Relaxed structures from a DFT study of Cr at the Σ11 (113)[1-10] symmetric tilt grain boundary in fcc Ir

They can include metastable forms and reference structures, such as a clean host or a free molecule. Learned potentials proposed many of the starting structures, and made any amorphous part.

A slab (CrIr153, net moment 1.3 μB), relaxed in r2SCAN with the first 21 atoms held:
154
Lattice="9.5158 -4.5086 0 0 9.0173 0 0 0 37.1" pbc="T T F"
Ir 2.036 0.199 17.839
Ir 4.755 0.199 17.839
Ir 7.474 0.199 17.839
Ir 0.677 4.708 17.839
Ir 3.396 4.707 17.839
Ir 6.114 4.707 17.839
Ir 8.833 4.707 17.839
Ir 7.474 -2.278 19.133
Ir 0.677 2.231 19.133
Ir 3.396 2.231 19.133
Ir 6.114 2.231 19.133
Ir 8.833 2.231 19.133
Ir 2.036 6.739 19.133
Ir 4.755 6.739 19.133
Ir 2.036 0.206 20.416
Ir 4.755 0.206 20.416
Ir 7.474 0.206 20.416
Ir 0.677 4.715 20.416
Ir 3.396 4.715 20.416
Ir 6.114 4.715 20.416
Ir 8.833 4.715 20.416
Ir 4.745 -2.192 6.5
Ir 7.471 -2.197 6.507
Ir 0.674 2.304 6.505
Ir 3.396 2.301 6.502
Ir 6.116 2.304 6.504
Ir 8.836 2.311 6.508
Ir 2.046 6.825 6.5
Ir 0.668 -0.179 7.388
Ir 3.393 -0.16 7.369
Ir 6.118 -0.179 7.389
Ir 8.834 -0.179 7.4
Ir 2.047 4.324 7.413
Ir 4.738 4.323 7.415
Ir 7.468 4.329 7.399
Ir 6.102 -2.702 8.672
Ir 8.832 -2.692 8.673
Ir 2.044 1.837 8.682
Ir 4.746 1.837 8.681
Ir 7.473 1.816 8.673
Ir 0.687 6.316 8.672
Ir 3.395 6.305 8.682
Ir 2.043 -0.611 9.793
Ir 4.751 -0.612 9.793
Ir 7.46 -0.611 9.797
Ir 0.7 3.896 9.798
Cr 3.397 3.91 9.767
Ir 6.093 3.896 9.797
Ir 8.85 3.897 9.797
Ir 7.47 -3.073 10.944
Ir 0.684 1.444 10.945
Ir 3.395 1.449 10.942
Ir 6.104 1.444 10.945
Ir 8.835 1.436 10.944
Ir 2.045 5.925 10.938
Ir 4.743 5.925 10.938
Ir 3.394 -1.035 12.099
Ir 6.114 -1.015 12.103
Ir 8.837 -1.022 12.095
Ir 2.046 3.486 12.086
Ir 4.742 3.486 12.086
Ir 7.467 3.487 12.096
Ir 0.674 8.002 12.103
Ir 8.834 -3.484 13.273
Ir 2.039 1.031 13.277
Ir 4.753 1.031 13.277
Ir 7.473 1.025 13.272
Ir 0.679 5.533 13.275
Ir 3.396 5.535 13.269
Ir 6.113 5.533 13.275
Ir 4.755 -1.438 14.425
Ir 7.473 -1.438 14.423
Ir 0.67 3.071 14.435
Ir 3.395 3.075 14.421
Ir 6.12 3.071 14.436
Ir 8.833 3.07 14.423
Ir 2.035 7.579 14.425
Ir 0.677 0.618 15.58
Ir 3.395 0.619 15.576
Ir 6.113 0.617 15.58
Ir 8.831 0.619 15.578
Ir 2.036 5.125 15.576
Ir 4.755 5.126 15.576
Ir 7.474 5.128 15.579
Ir 6.115 -1.842 16.788
Ir 8.836 -1.841 16.785
Ir 2.039 2.667 16.789
Ir 4.755 2.667 16.789
Ir 7.472 2.668 16.785
Ir 0.678 7.175 16.788
Ir 3.397 7.176 16.788
Ir 6.114 -1.836 21.469
Ir 8.833 -1.837 21.468
Ir 2.036 2.672 21.468
Ir 4.755 2.672 21.468
Ir 7.473 2.672 21.468
Ir 0.677 7.181 21.469
Ir 3.395 7.181 21.468
Ir 0.676 0.623 22.691
Ir 3.395 0.623 22.691
Ir 6.115 0.623 22.691
Ir 8.833 0.623 22.691
Ir 2.036 5.132 22.69
Ir 4.755 5.132 22.691
Ir 7.474 5.132 22.691
Ir 4.755 -1.432 23.816
Ir 7.474 -1.432 23.815
Ir 0.677 3.076 23.815
Ir 3.396 3.076 23.815
Ir 6.114 3.076 23.815
Ir 8.833 3.076 23.815
Ir 2.036 7.585 23.816
Ir 8.833 -3.48 25.005
Ir 2.036 1.029 25.005
Ir 4.755 1.029 25.005
Ir 7.474 1.029 25.005
Ir 0.677 5.537 25.005
Ir 3.396 5.537 25.005
Ir 6.114 5.537 25.005
Ir 3.394 -1.022 26.151
Ir 6.113 -1.022 26.151
Ir 8.832 -1.022 26.151
Ir 2.035 3.487 26.151
Ir 4.754 3.487 26.151
Ir 7.473 3.487 26.151
Ir 0.676 7.996 26.151
Ir 7.474 -3.069 27.312
Ir 0.677 1.44 27.312
Ir 3.396 1.44 27.312
Ir 6.115 1.44 27.312
Ir 8.834 1.44 27.312
Ir 2.037 5.948 27.312
Ir 4.755 5.949 27.312
Ir 2.037 -0.64 28.427
Ir 4.755 -0.64 28.427
Ir 7.474 -0.64 28.427
Ir 0.677 3.869 28.427
Ir 3.396 3.869 28.427
Ir 6.115 3.869 28.427
Ir 8.834 3.869 28.427
Ir 6.112 -2.63 29.717
Ir 8.831 -2.63 29.717
Ir 2.034 1.878 29.716
Ir 4.753 1.878 29.717
Ir 7.472 1.878 29.716
Ir 0.675 6.387 29.716
Ir 3.394 6.387 29.717
Ir 0.677 -0.146 30.603
Ir 3.396 -0.146 30.603
Ir 6.115 -0.146 30.603
Ir 8.833 -0.146 30.603
Ir 2.036 4.363 30.603
Ir 4.755 4.363 30.603
Ir 7.474 4.363 30.603

A slab (CrIr153, net moment 2.4 μB), relaxed in r2SCAN with the first 21 atoms held:
154
Lattice="9.5158 -4.5086 0 0 9.0173 0 0 0 37.1" pbc="T T F"
Ir 2.036 0.199 17.839
Ir 4.755 0.199 17.839
Ir 7.474 0.199 17.839
Ir 0.677 4.708 17.839
Ir 3.396 4.707 17.839
Ir 6.114 4.707 17.839
Ir 8.833 4.707 17.839
Ir 7.474 -2.278 19.133
Ir 0.677 2.231 19.133
Ir 3.396 2.231 19.133
Ir 6.114 2.231 19.133
Ir 8.833 2.231 19.133
Ir 2.036 6.739 19.133
Ir 4.755 6.739 19.133
Ir 2.036 0.206 20.416
Ir 4.755 0.206 20.416
Ir 7.474 0.206 20.416
Ir 0.677 4.715 20.416
Ir 3.396 4.715 20.416
Ir 6.114 4.715 20.416
Ir 8.833 4.715 20.416
Ir 4.755 -2.204 6.492
Ir 7.473 -2.204 6.492
Ir 0.676 2.305 6.492
Ir 3.395 2.305 6.492
Ir 6.114 2.305 6.492
Ir 8.833 2.305 6.492
Ir 2.036 6.813 6.492
Ir 0.674 -0.182 7.388
Ir 3.393 -0.182 7.388
Ir 6.111 -0.182 7.388
Ir 8.83 -0.182 7.388
Ir 2.033 4.327 7.388
Ir 4.752 4.327 7.388
Ir 7.471 4.327 7.388
Ir 6.114 -2.698 8.665
Ir 8.833 -2.698 8.665
Ir 2.036 1.811 8.665
Ir 4.754 1.811 8.665
Ir 7.473 1.811 8.665
Ir 0.676 6.319 8.665
Ir 3.395 6.319 8.665
Ir 2.037 -0.618 9.791
Ir 4.756 -0.618 9.791
Ir 7.475 -0.618 9.791
Ir 0.678 3.891 9.791
Ir 3.397 3.891 9.791
Ir 6.115 3.891 9.791
Ir 8.834 3.891 9.791
Ir 7.473 -3.078 10.942
Ir 0.675 1.431 10.942
Ir 3.394 1.431 10.942
Ir 6.113 1.431 10.942
Ir 8.832 1.431 10.942
Ir 2.035 5.94 10.942
Ir 4.754 5.94 10.942
Ir 3.394 -1.028 12.097
Ir 6.113 -1.028 12.097
Ir 8.832 -1.028 12.097
Ir 2.035 3.48 12.097
Ir 4.754 3.48 12.097
Ir 7.473 3.481 12.097
Ir 0.676 7.989 12.097
Ir 8.833 -3.485 13.275
Ir 2.036 1.023 13.275
Ir 4.755 1.023 13.275
Ir 7.474 1.023 13.275
Ir 0.677 5.532 13.275
Ir 3.396 5.532 13.275
Ir 6.114 5.532 13.275
Ir 4.754 -1.439 14.424
Ir 7.473 -1.439 14.424
Ir 0.676 3.07 14.424
Ir 3.395 3.07 14.424
Ir 6.114 3.07 14.424
Ir 8.832 3.07 14.424
Ir 2.035 7.578 14.426
Ir 0.676 0.617 15.578
Ir 3.395 0.617 15.578
Ir 6.113 0.617 15.578
Ir 8.832 0.617 15.578
Ir 2.035 5.125 15.578
Ir 4.754 5.126 15.577
Ir 7.473 5.126 15.578
Ir 6.115 -1.842 16.788
Ir 8.834 -1.842 16.787
Ir 2.037 2.667 16.787
Ir 4.756 2.667 16.787
Ir 7.475 2.667 16.788
Ir 0.678 7.176 16.787
Ir 3.397 7.175 16.787
Ir 6.116 -1.835 21.473
Ir 8.835 -1.837 21.47
Ir 2.036 2.672 21.467
Ir 4.753 2.672 21.469
Ir 7.471 2.673 21.473
Ir 0.676 7.18 21.467
Ir 3.396 7.18 21.467
Ir 0.677 0.623 22.69
Ir 3.395 0.622 22.69
Ir 6.114 0.623 22.688
Ir 8.832 0.623 22.688
Ir 2.036 5.13 22.691
Ir 4.756 5.132 22.688
Ir 7.473 5.131 22.687
Ir 4.755 -1.434 23.814
Ir 7.478 -1.432 23.821
Ir 0.68 3.077 23.818
Ir 3.392 3.077 23.818
Ir 6.11 3.076 23.821
Ir 8.834 3.075 23.814
Ir 2.036 7.584 23.814
Ir 8.836 -3.482 25
Ir 2.036 1.029 25.009
Ir 4.752 1.026 25
Ir 7.472 1.029 25.002
Ir 0.676 5.535 25.006
Ir 3.396 5.535 25.005
Ir 6.116 5.538 25.002
Ir 3.394 -1.025 26.145
Ir 8.825 -1.024 26.14
Ir 4.761 3.486 26.14
Ir 0.676 7.992 26.146
Ir 6.112 -1.023 26.154
Ir 2.035 3.491 26.155
Ir 7.473 3.486 26.154
Ir 7.479 -3.074 27.312
Ir 6.11 1.435 27.312
Ir 8.83 1.436 27.311
Ir 0.676 1.452 27.31
Ir 3.396 1.453 27.31
Ir 2.036 5.941 27.327
Ir 4.758 5.944 27.311
Ir 2.036 -0.661 28.431
Ir 4.746 -0.634 28.42
Ir 7.48 -0.636 28.422
Ir 6.108 3.873 28.422
Ir 8.842 3.874 28.421
Ir 0.697 3.88 28.468
Ir 3.376 3.881 28.468
Ir 6.122 -2.621 29.707
Ir 8.85 -2.618 29.722
Ir 2.036 1.835 29.653
Ir 4.736 1.891 29.722
Ir 7.463 1.888 29.709
Ir 0.675 6.368 29.669
Ir 3.397 6.37 29.669
Ir 0.673 -0.152 30.612
Ir 3.398 -0.153 30.612
Ir 6.099 -0.137 30.598
Ir 8.785 -0.14 30.603
Ir 4.803 4.369 30.604
Ir 7.489 4.37 30.598
Cr 2.035 4.322 30.68
